Computed values

According to a dielectric-dependent hybrid with spin–orbit coupling, the BaSn0.25Ti0.75O3/SrSnO3 heterojunction on a (001) SrSnO3 substrate (remark: this method failed a lab check: barrier for electrons) has a conduction-band edge of SrSnO3 above that of BaSn0.25Ti0.75O3 of 0.215 eV.